First-principles data

When AlClI2 on Al/Co-terminated CoAl(110) is calculated with rev-vdW-DF2 (remark: an adsorbate has partly split; some starts fell apart, so it may be short-lived), the d_min(Al–Co), adsorbate Al to surface Co is 2.35 Å, the shortest Al_ads–Al_surf distance is 2.81 Å, the d_min(I–Co), adsorbate I to surface Co is 2.55 Å, the d_min(I–Al), adsorbate I to surface Al is 3.07 Å, the r(Al–Cl) within the adsorbate is 2.12 Å and the r(Al–I) within the adsorbate is 3.15 Å.